Q: What does DFT-HSE06 give for a (010) slab of BrCl₂LiMg in P2₁/m (7.5 Å film)?
A: The computed band-gap energy is 6.2 eV.

Task: estimate the DFT-r2SCAN result for the (11-20) surface of InSnBi in P3m1 (8.5 Å film).
Answer: computed band-gap energy 0.0 eV

Task: estimate the DFT-HSE06 result for Cs₂F₄InK in Cm.
Answer: computed band-gap energy 3.9 eV

Q: What does DFT-HSE06 give for Cu3AgGe2S6 in P1?
A: The computed band-gap energy is 1.4 eV.

Q: What does RS-DDH give for Cs₂In₄KO₄Rb in P1?
A: The computed band-gap energy is 1.6 eV.

Task: estimate the DFT-HSE06 result for a (010) slab of BiFrPb in Imm2 (10.8 Å film).
Answer: computed band-gap energy 0.9 eV

Q: What does DFT-PBEsol give for a (100) slab of Ga₂Ru₂Sc in P4/mbm (14.1 Å film)?
A: The computed band-gap energy is 0.0 eV.

Task: estimate the DFT-PBEsol result for the (100) surface of FePd8 in I4/mmm (8.2 Å film).
Answer: computed band-gap energy 0.0 eV